compound & symmetry & system & method & remark & result & observed \\
\hline
NaPd2 & P63/mmc & - & r²SCAN & - & density 7.34 g/cm³; cohesive energy 3.24 eV/atom; states at Fermi level 0.758 per eV per atom & - \\
Be2C2Hf & P-3m1 & - & r²SCAN & - & magnetic moment 0.00 μB per atom & - \\
LaWN3 & C2/c & (110) surface & r²SCAN & - & surface energy 0.88 J/m² & - \\
Cs3Ga2BTe2S4 & P-1 & - & r²SCAN+rVV10 & - & shear modulus 5 GPa; Young's modulus 14 GPa & - \\
PSi & C2/m & - & the study of doping limits (r²SCAN+rVV10, against HSE06's band edges) & - & p-type doping limit above the valence-band top -0.56 eV; n-type doping limit below the conduction-band bottom -0.50 eV; higher doping limit -0.50 eV & - \\
Th(OH)2F2 & P42/mbc & - & r²SCAN & - & volume 13.5 Å³ per atom & - \\
delafossite CuO2Y & R-3m & - & HSE06 & - & formation energy -2.53 eV per atom & - \\
Al35H3N36 & P3m1 & - & HSE06 & - & theoretical band gap 5.12 eV & - \\
ordered MgTe0.5Se0.5 & I-42d & - & HSE06 & - & theoretical least direct gap 3.27 eV; theoretical band gap with spin-orbit coupling 3.08 eV & - \\
Mg5InAl9Te20 & I-4 & (210) surface & r²SCAN+rVV10 & - & surface energy 0.56 J/m² & - \\
Be3Ni9Si4 & Pm-3m & - & r²SCAN & - & mean surface energy of the equilibrium shape 1.85 J/m²; flatness of the equilibrium shape 1; elongation of the equilibrium shape 1; sphericity of the equilibrium shape 0.92; formation energy of a 5 nm particle -0.331 eV per atom & - \\
AsCsS & R-3 & v(As)^× & r²SCAN+rVV10 & - & change of the net moment by a vacancy 1 μB & - \\
O3Sb2 & Fd-3m & - & HSE06 & - & theoretical least direct gap 4.51 eV; theoretical band gap with spin-orbit coupling 4.23 eV & band gap = 4.2 eV (senarmontite); O3Sb2 (orthorhombic, Pccn): optical gap = 3.3 eV \\
Al15Mg4N35Si13 & P3m1 & - & r²SCAN & - & volume 10.8 Å³ per atom & - \\
N12Nb7Ti & Pm & v(N)^× & r²SCAN & - & change of the net moment by a vacancy 0.00 μB & - \\
CuI4In & I-4 & - & HSE06 & - & formation energy -0.57 eV per atom & - \\
Mg3SSe2 & P-3m1 & Li(Mg) & the study of a defect (r²SCAN+rVV10, against HSE06's band edges, with one trapped carrier's self-interaction removed) & - & defect's formation energy in mid-gap, under the growth that favours it -0.34 eV & - \\
Al7Cu24Sb (1 1 1) surface & Pm-3m & - & r²SCAN & - & surface energy 1.34 J/m² & - \\
Hf2Ni3Si4 (1 0 1) surface & Cmce & NM calculation & r²SCAN & - & surface energy 1.80 J/m² & - \\
AlGe2O18Sr6TaZr2 & I4/m & H(i) & r²SCAN & - & binding energy of one added H atom -2.89 eV; volume that one added H atom takes up 5.8 Å³; change of the cell's net moment with one H atom added 1 μB & - \\
AgIn2AlSb2Te2 & P-4m2 & - & r²SCAN+rVV10 & - & magnetic moment 0.00 μB per atom & - \\
Ga8Os3Y3 & Pm-3m & - & r²SCAN & - & magnetic moment 0.00 μB per atom & - \\
Ac2O3 & Pnma & - & r²SCAN+rVV10 & - & magnetic moment 0.00 μB per atom & - \\
MnSn2O6 & P42/mnm & - & r²SCAN+U & - & density 6.43 g/cm³; energy above competing phases 40 meV/atom & - \\
HfS2 & P-3m1 & - & r²SCAN & - & bulk modulus 28 GPa & bulk modulus = 31.9 GPa \\
Mn4GaSe8 & F-43m & - & r²SCAN & - & largest atomic moment 3.78 μB; magnetisation 0.61 T; size of the spin polarisation at Fermi level 94 %; lead of parallel spins over the best other order 37 meV per magnetic atom & - \\
Pd7RhS8 & P-4 & - & r²SCAN & - & density 6.61 g/cm³; cohesive energy 4.05 eV/atom & - \\
Hf2Os4AlSb & P4/mmm & - & r²SCAN & - & formation energy -0.45 eV per atom & - \\
OSb2Sr3 & P-62m & - & HSE06 & without spin-orbit coupling & theoretical band gap 0.20 eV & - \\
AsFe2LaN & Cmcm & - & r²SCAN & - & magnetic moment 0.00 μB per atom & - \\
TiPd2Zn & Fm-3m & (331) surface & r²SCAN & - & work function 4.52 eV & - \\
Ga2NaPt & Cmcm & - & r²SCAN+rVV10 & - & formation energy -0.49 eV per atom & - \\